Calculated properties

Within r2SCAN+rVV10, LaBiS3 in P2_1/m is found to have a calculated direct band gap deformation potential ∂E_g,dir/∂ln V of -1.05 eV and a bulk modulus of 63.5 GPa.
Within DFT-r2SCAN, Ti4AgIn5 in P4/mmm is found to have an average QTAIM atomic volume of Ti of 14.0 Å3, an average QTAIM atomic volume of Ag of 19.3 Å3 and an average QTAIM atomic volume of In of 23.4 Å3.
Within DFT-r2SCAN, C10H5FO3 in P-1 is found to have a r²SCAN bandgap excluding SOC of 2.15 eV.
Within r2SCAN+U shifted to the HSE06 gap, RaV2F6 in P-31m is found to have a refractive index perpendicular to the c axis at 589 nm of 1.52 and a refractive index n in the crystallographic c direction at λ = 589 nm of 1.51.
Within r2SCAN+rVV10, Y2GeSb in Cmcm (remark: metallic, and in good metals electrons carry most of the heat) is found to have a K/G of 1.74, a longitudinal speed of sound of 4.59 km s⁻¹, a transverse sound velocity of 2.62 km s⁻¹, an average sound velocity of 2.91 km s⁻¹, a characteristic Debye temperature Θ of 292 K and a κ_ph,min of 0.62 W/(m K).
Within DFT-r2SCAN, Ti3GaO in Cmcm is found to have a shear modulus of elasticity of 80.9 GPa, a Young's modulus of 209 GPa, a Poisson's ratio ν of 0.29, a mass per unit volume of 5.67 g/cm3, a bulk modulus of 166 GPa and an elastic anisotropy (universal index) of 1.2.
Lu(IO3)F2 in C2 was studied in r2SCAN shifted to the HSE06 gap, where its direct absorption onset at α = 1 μm⁻¹ equals 5.42 eV, its calculated E_onset − E_g equals 0.05 eV, its direct absorption onset at α = 10 μm⁻¹ equals 5.79 eV, its absorption coefficient at 589 nm from direct transitions equals 0.00 per μm and its ideal PCE at 0.5 μm absorber thickness (direct transitions only) equals 0.0 %.
SrGe3 in I4/mmm was studied in DFT-r2SCAN, where its bulk modulus B_0 equals 50 GPa.
V2Au3 in P4/nmm was studied in DFT-r2SCAN, where its spectral position of the reflectivity minimum equals 720 nm and its dip reflectivity R_dip equals 47 %.
Hf2TiNbC4 in P2/m was studied in DFT-r2SCAN, where its Fermi-level DOS projected onto Hf 5d orbitals (per eV per Hf atom) equals 0.16, its Fermi-level DOS projected onto Ti 3d orbitals (per eV per Ti atom) equals 0.32, its Fermi-level DOS projected onto Nb 4d orbitals (per eV per Nb atom) equals 0.35 and its Fermi-level DOS projected onto C 2p orbitals (per eV per C atom) equals 0.15.
NiCoVS4 in Imma was studied in DFT-r2SCAN, where its plasma energy equals 2.16 eV, its root-mean-square Fermi velocity equals 2.11 ×10⁵ m/s, its figure of merit ρ_0λ equals 25.2 ×10⁻¹⁶ Ω m², its smallest intraband plasma frequency equals 1.92 eV, its highest plasma frequency ω_p in any direction equals 2.47 eV and its ρλ product along the best axis equals 20.3 ×10⁻¹⁶ Ω m².
Within DFT-r2SCAN, La2CoCuC in P4/mmm is found to have an absorption cross section per unit volume of a small sphere in water from 400 to 700 nm of 20 μm²/μm³ and an absorption cross section per unit volume of a small sphere in water from 700 to 1350 nm of 6.6 μm²/μm³.
Within DFT-HSE06, Ba2Sr(BO3)2 in R-3m is found to have a calculated band-gap energy of 5.21 eV.
Within DFT-HSE06, Li4MnFeO6 in C2 is found to have a calculated smallest direct band-gap energy E_g,dir of 1.91 eV.
YRhH3 in Cmcm was studied in DFT-r2SCAN, where its plasma energy equals 3.99 eV, its root-mean-square Fermi velocity equals 8.01 ×10⁵ m/s, its figure of merit ρ_0λ equals 25.3 ×10⁻¹⁶ Ω m², its smallest intraband plasma frequency equals 0.63 eV, its highest plasma frequency ω_p in any direction equals 6.86 eV and its ρλ product along the best axis equals 8.58 ×10⁻¹⁶ Ω m².
Within DFT-r2SCAN, Y5Sc in P-62m is found to have a reflectance at 450 nm of 56 %, a reflectance at 550 nm of 54 %, a reflectance at 633 nm of 53 % and a reflectance at 650 nm of 52 %.
BaCu2Zn5 in Immm was studied in DFT-r2SCAN, where its Fermi-level DOS projected onto Ba 5d orbitals (per eV per Ba atom) equals 1.00, its Fermi-level DOS projected onto Cu 3d orbitals (per eV per Cu atom) equals 0.071 and its Fermi-level DOS projected onto Zn 3d orbitals (per eV per Zn atom) equals 0.007.
Fe(SO4)2 in R3 was studied in r2SCAN+U, where its Fe 3d orbital occupancy per atom equals 5.6, its centre of gravity of the occupied Fe 3d states with respect to the top of the valence band equals -6.03 eV, its S 3p orbital occupancy per atom equals 1.2, its centre of gravity of the occupied S 3p states with respect to the top of the valence band equals -6.15 eV, its O 2p orbital occupancy per atom equals 4.8 and its centre of gravity of the occupied O 2p states with respect to the top of the valence band equals -3.08 eV.
Within DFT-r2SCAN, ScAu2Zn in Fm-3m is found to have a NN Au–Zn separation of 2.83 Å and a NN Sc–Au separation of 2.83 Å.
Within r2SCAN+rVV10, Ag2SiTe3 in Imm2 is found to have a plasma energy of 0.99 eV, a root-mean-square Fermi velocity of 3.14 ×10⁵ m/s, a figure of merit ρ_0λ of 173 ×10⁻¹⁶ Ω m², a smallest intraband plasma frequency of 0.60 eV, a highest plasma frequency ω_p in any direction of 1.45 eV and a ρλ product along the best axis of 89.1 ×10⁻¹⁶ Ω m².
Within r2SCAN+rVV10, C6H8NNaO5 in Ima2 is found to have a NN O–H separation of 0.98 Å, a NN C–H separation of 1.08 Å, a NN O–N separation of 1.24 Å, a NN C–O separation of 1.30 Å, a nearest-neighbour spacing d(C–C) of 1.37 Å and a NN Na–O separation of 2.32 Å.
Within r2SCAN+U, MgNiSnO(PO4)2 in Pnma is found to have a calculated band-gap energy of 3.55 eV.
Within DFT-r2SCAN, ZnGaAlSe4 in I-4 is found to have a shear modulus of elasticity of 27.5 GPa, a Young's modulus of 68.9 GPa, a Poisson's ratio ν of 0.25, a mass per unit volume of 4.72 g/cm3, a bulk modulus of 46.1 GPa and an elastic anisotropy (universal index) of 1.1.
C9H9NO3S in P-1 was studied in r2SCAN+rVV10, where its average QTAIM atomic volume of C equals 9.6 Å3, its average QTAIM atomic volume of H equals 6.1 Å3, its average QTAIM atomic volume of O equals 18.3 Å3, its average QTAIM atomic volume of N equals 11.3 Å3 and its average QTAIM atomic volume of S equals 5.6 Å3.